Computed values

1. bare Cu(111) versus amorphous SiO2 with 4.1 OH per nm², initial uptake of MoOCl4 with no inhibitor, precursor at 10 Pa: transition-state theory on optB88-vdW//r2SCAN+rVV10 (no better than guessing on published processes) (remark: r2SCAN+rVV10 missed its lab check on sticking probabilities; first steps on ideal surfaces, not a film's selectivity; one patch of a glass that a learned potential made; the slab has a lower form; this approach missed its lab check on selectivity; uptake on Cu(111) may be too high) log10 of the uptake rate on Cu(111) over that on SiO2 (250 °C) 1.1, log10 of the uptake rate on Cu(111) over that on SiO2 (400 °C) 1.4